VO2F [Cc] by r2SCAN -> volume per atom 12 Å^3/atom
Mo3Si4As4Se2S6 [Cm] by r2SCAN -> volume per atom 21 Å^3/atom
FeO<sub>3</sub>Sb [Cmc2<sub>1</sub>] by a switching path (energies and Berry phases in r2SCAN+U) -> intrinsic coercive electric field E<sub>c</sub> 40.4 MV/cm
O<sub>8</sub>S<sub>2</sub>Te [P-1] by HSE06 -> calculated energy gap 5.5 eV
Al<sub>5</sub>Ga<sub>6</sub>MgNb<sub>3</sub>O<sub>24</sub> [Cm] by r2SCAN, of the electrons alone, at long wavelengths -> refr. index 2.038, birefringence magnitude 0.452
B<sub>4</sub>MgNb [Immm], (013) surface by r2SCAN -> surface energy per unit area 2.9 J/m^2
RuGaAl [P4/nmm] by r2SCAN -> bulk modulus 183 GPa
LuB4 [P4/mbm] by r2SCAN, from the Fermi surface -> average plasma frequency ω<sub>p</sub> 3.47 eV
Pb3Sb4O9 [R3], (11-20) surface by r2SCAN -> surface energy per unit area 0.2 J/m^2
BiO<sub>6</sub>SnSr<sub>2</sub> [P2<sub>1</sub>/c] by r2SCAN, from the Fermi surface -> average plasma frequency ω<sub>p</sub> 2.22 eV
SrMg(TeO3)2 [Pnma], temperature: 300 by r2SCAN -> κ<sub>ph</sub> ∥ c (300 K, BTE, r2SCAN) 0.64 W/m·K
KMn2FeO6 [C2/m] by r2SCAN+U -> enthalpy of formation -1.9 eV/atom
GaMg<sub>6</sub>Zn<sub>3</sub> [P6<sub>3</sub>mc] by r2SCAN, for the best-conducting or the mean polarisation -> first plasmon energy E<sub>p</sub> (best-conducting or mean polarisation) 11.89 eV
CrFe<sub>14</sub>Si<sub>7</sub>Ti<sub>6</sub> [R-3] by r2SCAN -> theoretical density 7.00 g/cm3, cohesive energy 5.09 eV/atom
H<sub>6</sub>Mg<sub>2</sub>Os [Fm-3m] by r2SCAN -> bulk modulus 84 GPa
B<sub>4</sub>C<sub>2</sub>MoNb<sub>2</sub>Ti [R3m] by PBEsol -> bulk modulus 301 GPa
Ba<sub>3</sub>O<sub>9</sub>Y<sub>4</sub> [R-3c] by a fit to the RPA's screening (on r2SCAN's bands) -> inverse screening radius 1.35 Å⁻¹
Ga<sub>2</sub>GeMgN<sub>4</sub> [I-4] by r2SCAN -> modulus of rigidity (G) 101 GPa, Young's modulus 256 GPa
O<sub>2</sub>Sc<sub>2</sub>Se [I4/mmm] by HSEsol -> calculated energy gap 1.9 eV
AsGa<sub>3</sub>Se<sub>3</sub> [R3m], (01-12) surface by r2SCAN+rVV10 (remark: may be polar) -> surface energy per unit area 0.7 J/m^2
RbAuAl2Te4 [C2/c] by r2SCAN -> net magnetization 0.0 μB per atom
CaNi<sub>4</sub>Sn<sub>2</sub> [I4/mcm] by r2SCAN -> theoretical density 7.47 g/cm3, energy above the lowest-energy combination of other phases -21 meV/atom, cohesive energy 4.20 eV/atom, density of states at the Fermi energy 0.57 per eV per atom
D03 CoFe<sub>3</sub> by r2SCAN -> theoretical density 8.25 g/cm3, energy above the lowest-energy combination of other phases 17 meV/atom, cohesive energy 4.79 eV/atom, density of states at the Fermi energy 0.32 per eV per atom
Ba4Ca2YAgHf8O24 [Pm] by r2SCAN -> enthalpy of formation -3.5 eV/atom